We ran r²SCAN+rVV10 on the reaction O-H* + Ru(EtCp)2 → O-Ru(EtCp)* + EtCpH (Ru(EtCp)2 = bis(ethylcyclopentadienyl)ruthenium) at a full inhibitor layer of (dimethylamino)dimethyl(octyl)silane (bound by SiMe2(nOct)(NMe2) + H* → SiC10H23* + C2H7N; 0.7 per nm²) on methylated amorphous SiO2 as a model for SiOCH, with 2.8 Si–CH3 nm⁻² and 1.4 OH nm⁻² (A = 1.45 nm² per cell) (remark: one patch of a glass that a learned potential made; the slab may have a lower form) and found that its H–C distance of the forming or breaking bond in the activated complex is 1.35 Å, its Ru–O distance of the forming or breaking bond in the activated complex is 2.16 Å, its O–H distance of the forming or breaking bond in the activated complex is 1.27 Å, its d(Ru–C)_TS, shortest of 5 reacting pairs is 2.24 Å and its longest of the 5 reacting Ru–C distances at the transition state is 3.07 Å.